1. amorphous InGaZnO4 of low density (4.75 g/cm³), In atom (neighbours O at 2.05, 2.11, 2.19, 2.23 and 2.34 Å; H at 2.13 Å; nearest metal Zn at 3.01 Å; 2.13 Å from the defect) at an O vacancy holding one H (charge 0; as H on metal; the missing O was bonded to 2 In and 1 Zn; nearest metals In at 2.1 Å, Zn at 2.2 Å, In at 2.4 Å, Ga at 3.1 Å and Ga at 3.8 Å): LAK on r2SCAN geometries (remark: a learned potential made the glass; it may ionize in a larger cell; this form is never the stable one in HSE06) s-channel spin population in the atom's projector augmented-wave sphere 0.005 electrons, p component of the local spin magnetization in the PAW sphere 0.006 electrons, spin-up minus spin-down d occupation in the atom's PAW sphere 0.002 electrons